First-principles data

crystal	experiment	method	bulk modulus [GPa]
NaCl-type CuCl	CuCl (cubic ZnS type, F-43m): bulk modulus = 40 GPa (mean cation polyhedral modulus, equals crystal's by symmetry)	GFN1-xTB (tight binding)	85